Calculated properties

Si28B6P4O75 glass (a borophosphosilicate with Si, B and P in the atomic proportions 14:3:2), reaction B-O + HCl → B-Cl + H-O of one molecule with one B-O bond, at one 1.37 Å bond picked for a low transition state, with the attacked B bonded to 3 O, and the leaving O to 1 B and 1 Si at an angle of 118° to the bond, in the product / r2SCAN+rVV10 (remark: the glass is a bond-switching model; the attacked bond doesn't fully break) / partial charge of the attacked boron from Bader analysis 2.34 e / q_Bader(leaving O) -1.52 e / Bader effective charge of the Cl atom originating from the molecule -0.73 e / Bader effective charge of the H atom that undergoes transfer 0.70 e
amorphous SiBCN with 8% H (modelled as Si28B24N54C8H10), reaction B-C + NH3 → B-NH2 + H-C of one molecule with one B-C bond, at one 1.72 Å bond picked for a low transition state, with the attacked B bonded to 1 N and 2 C, and the leaving C to 4 B at angles of 87°, 109° and 119° to the bond, at the transition state / r2SCAN+rVV10 (remark: the glass is a bond-switching model) / partial charge of the attacked boron from Bader analysis 2.19 e / q_Bader(leaving C) -2.44 e / Bader effective charge of the N atom originating from the molecule -1.52 e / Bader effective charge of the H atom that undergoes transfer 0.42 e